First-principles data

With rev-vdW-DF2//r2SCAN+rVV10, we obtain for the reaction S-H* + SiH3(NiPr2) → S-SiH3* + HNiPr2 (first ligand exchange) on zinc-blende ZnS(110) surface at a H2S coverage of one per top Zn, with one third of the H2S present as SH + H (1.22 nm² cell) (remark: r2SCAN+rVV10 missed its lab check on barriers; a barrierless path may exist; a lower path may exist; the path ends above the lowest product, and the step's own rise may be far lower; the reference surface relaxed to a lower form) an overall barrier (largest rise from any state to a later one, desorption included) of 1.12 eV.
With HSE, we obtain for the carbon–magnesium complex (C_B–Mg_B) in h-BN (at the measured lattice, charge +1, C1 symmetry, local vibrational mode: the only one, mainly a stretch of N-C) (remark: may lie within the host's longitudinal optical band) a harmonic wavenumber of 1606 cm-1.
Calculations on the recoil ejection of HCl from the surface of non-crystalline SiO2 with free OH, rearranged, then with added HCl at an areal density of 2.8 nm⁻² (kick along the outward normal to the group HCl as a whole, which has no covalent bonds to the surface and whose Cl lies 1.35 Å below the highest atom, 1.45 nm² cell at 0 K, one trajectory after a recoil of 0.7143 eV) with r2SCAN molecular dynamics (remark: a learned potential made the glass) yield a greatest force pulling the HCl back of 0.20 eV/Å, a rise of the HCl at the greatest force of 1.11 Å, an angle of its flight from the normal (as the HCl comes clear) of 42 degrees, a kinetic energy of its lateral motion (as the HCl comes clear) of 0.09 eV, a kinetic energy of its rotation and vibration (as the HCl comes clear) of 0.00 eV and a kinetic energy of the slab (as the HCl comes clear) of 0.04 eV.
With PBEsol on r2SCAN geometries, we obtain for an extra Mo atom in amorphous Ti37Al27C36 (relaxed from the largest voids, mean over sites) (remark: not checked against measurements; a learned potential made the glass; an estimate, as the glass settled further at some sites) a solution energy (against bulk Mo) of 0.23 eV.
With DFT-LDA, we obtain for polar Pca2₁ ZrO2 with cation-site fractions of 6.25% La and 6.25% Nb (clamped to the polar phase's (001) plane at 0% biaxial strain, in its own lowest orientation, one quasi-random Zr28La2Nb2O64 cell) (remark: not checked against measurements) a shortest edge of the pseudocubic cell of 5.052 Å, a middle edge of the pseudocubic cell of 5.065 Å and a longest edge of the pseudocubic cell of 5.231 Å.
With r²SCAN, we obtain for tetragonal (P42/nmc) ZrO2 with Mg on 6.25% of the cation sites and Nb on 12.5% of the cation sites (stress-free, one quasi-random Zr26Nb4Mg2O64 cell) (remark: not checked against measurements) a mean optical permittivity of 5.12.
Calculations on silicon at an interstitial site (Si_i) in cubic BAs (charge +2) with PBEsol (partly with r2SCAN force constants) + T-matrix (remark: not checked against measurements; from a small supercell, whose images affect the defect strongly) yield a lowest resonant phonon-scattering frequency (sharp or broad, from the scattering phase shifts) of 5.3 THz.
With r2SCAN on r2SCAN+rVV10 geometries, we obtain for a surface Ta atom (bonded to 10 Ta, and to Si of the adsorbate; level with the adsorbate-free surface's top heavy atom) beside reacted SiMe3Cl (split into C3H9Si (on Ta) and Cl (on Ta)) on bare Ta(110) surface (coverage 0.81 per nm²) (remark: other products may be lower) a Bader charge of Ta (ground state) of 0.09 e and a Bader charge of Ta (with the core hole, counting its charge) of -0.66 e.
Calculations on a random distribution of Re on the Cu sublattice of Cu in Fm-3m (2.9 per 100 lattice sites) with r2SCAN on PBEsol geometries yield a rough share of the projected density of states at the Fermi level (on Cu) of 84 % and a rough share of the projected density of states at the Fermi level (on Re) of 16 %.
Calculations on interstitial Ti in zinc-blende GaAs in F-43m (charge +1, spin 3/2, about Td symmetry, nucleus: As with 4 Ga at 2.39 to 2.46 Å, 5.02 Å from the atom with the most spin, mean of 4 alike) with DD-PBE0 on HSE06 geometries (remark: the isotropic part lacks core polarization) yield an isotropic ⁷⁵As hyperfine coupling a of 10.6 MHz and an axial ⁷⁵As hyperfine coupling b (A∥ = a + 2b) of -0.58 MHz.
With HSE06 on r2SCAN geometries, we obtain for the recoil ejection of SiHF2 from the surface of HF-treated Si(110) (starting termination of one H per top Si, uptake of 1.6 HF per nm²) (kick along the outward normal to the group SiHF2 as a whole, which has 1 Si-Si bond to the surface and whose Si lies 0.91 Å below the highest atom, 1.25 nm² cell at 0 K) (remark: the same calculation in r2SCAN missed its lab check on differences between elements' cohesive energies) a frozen-atom removal energy (to take neutral SiHF2 far away with every atom frozen) of 2.96 eV.
Calculations on Al(CH3)3* ⟶ Al(CH3)2* + CH3* on Al/Rh-terminated RhAl(110) with a prior CH3 areal density of 7.9 per nm² (1.01 nm² cell) with rev-vdW-DF2 (remark: this method missed its lab check on clean surfaces' barriers; the barrier may be too high, as the path starts above the reactants' lowest state; it binds differently on the clean surface; the clean surface's value is doubtful) yield an energy of the transition state less that on the clean surface, both relative to the gas of 2.49 eV.
Calculations on vacancy-assisted yttrium migration in ScAl in Pm-3m (on Sc's site, paired with a vacancy of Sc) with r²SCAN (remark: not checked against measurements) yield a solute-vacancy binding energy (positive if they attract) of 0.12 eV.
With r2SCAN+rVV10, we obtain for a single Fe adatom on Mg(0001) (remark: this method missed its lab check on barriers) a hopping diffusion barrier in the easiest direction of 0.022 eV.
Calculations on F on O's site next to La on Hf's site in monoclinic HfO2 in P21/c (in its lowest form at each charge) with HSE (remark: a charge isn't stable at this strain; not checked against measurements) yield a change in formation energy at +2% biaxial strain in the (001) plane (charge -2, Fermi level at the valence band top) of -450 meV.
With HSE, we obtain for an arsenic-vacancy complex (As_Ge–v_Ge) in Ge (at the measured lattice, charge -2, spin 1/2, about Cs symmetry, nucleus: Ge with 4 Ge at 2.45 to 2.46 Å, 4.28 Å from the atom with the most spin, mean of 2 alike) (remark: probably depends on the cell's size; sensitive to the k-mesh; the isotropic part lacks core polarization) a principal ⁷³Ge hyperfine value (smallest in size) of -3.28 MHz, a principal ⁷³Ge hyperfine value (middle in size) of -3.39 MHz and a principal ⁷³Ge hyperfine value (largest in size) of -6.95 MHz.
With r2SCAN on HSE06 geometries, we obtain for the lanthanum–scandium complex (La_Zr–Sc_Zr) in monoclinic ZrO2 (charge -1, spin 1/2, about C1 symmetry, nucleus: Zr with 7 O at 2.06 to 2.23 Å, 3.11 Å from the atom with the most spin) (remark: this charge is never the stable one) a quadrupole coupling eQVzz/h of ⁹¹Zr of -19.4 MHz and a net spin on the atom (in its Voronoi cell) of -0.005 electrons.
Calculations on the bond-breaking step that turns adsorbed Al(CH3)2F into adsorbed Al(CH3)2 plus fluorine adatom on Al/Ru-terminated RuAl(110) with RPBE//rev-vdW-DF2 (remark: this method puts whole depositions too far uphill) yield a reaction energy (each species adsorbed separately) of 0.58 eV.
With r²SCAN, we obtain for O at an interstitial site in amorphous In-Ga oxide (In:Ga = 2:1 at. ratio) (at a site where it rests at charge 0 as a peroxide ion, with O bonded to Ga at 2.14 Å, In at 2.24 Å, In at 2.44 Å, and O bonded to Ga at 2.05 Å, In at 2.23 Å, In at 2.40 Å, In at 2.63 Å, Fermi level at the conduction band minimum, against ½O2) (remark: a learned potential made the glass; not checked against measurements, and a related check on crystals missed; one site in one model) a formation energy (charge -2) of -1.05 eV.
Calculations on CoCp(CO)2 adsorbed on Co/Si-terminated CoSi(100) precovered with 5.1 I per nm² (1.56 nm² cell) with r2SCAN+rVV10//rev-vdW-DF2 (remark: the slab's lower magnetic state isn't used; a rough estimate, and no saddle) yield an energy to press the molecule through the layer, relative to the gas of 1.26 eV.
Calculations on 2-atom Re cluster on the Ag(111) surface (unreacted with the surface) with GGA-PBEsol (remark: the same calculation in r2SCAN+rVV10 missed its lab check) yield an energy of the heaped or upright form less the flat-lying form of 1.18 eV.
Calculations on one O2 molecule on free-standing monolayer 1H-MoS2 with two S vacancies, one in each face and as close as they can be with RPBE-D3(0) on r2SCAN+rVV10 geometries (remark: r2SCAN+rVV10 missed its lab check on the few such cases measured; the molecule can also react with the sheet) yield an adsorption energy (in its physisorption well, negative if bound) of -0.136 eV.
Calculations on the recoil ejection of ZnF from the surface of initially bare amorphous InGaZnO4, then modified (O replaced by 2 F: 7.7 per nm²) (kick along the outward normal to the group ZnF as a whole with ligands that it shared with its neighbours, which has 1 Zn-O, 3 Zn-F and 1 F-Ga bonds to the surface and whose Zn lies 1.01 Å below the highest atom, 1.16 nm² cell at 0 K) with r²SCAN (remark: a learned potential made the glass) yield a mean Bader charge of the F bonded to it (before the kick) of -0.74 e, a mean Bader charge of the Ga bonded to it (before the kick) of 2.02 e and a mean Bader charge of the O bonded to it (before the kick) of -1.25 e.
Calculations on gaseous CoI2 (name: cobalt diiodide) with binary-encounter-Bethe (BEB) theory on G0W0 levels//ωB97X-D3(BJ) (remark: not checked against measurements) yield a peak total electron-impact ionization cross section of 13.8 Å² and an electron energy at the peak of the ionization cross section of 60 eV.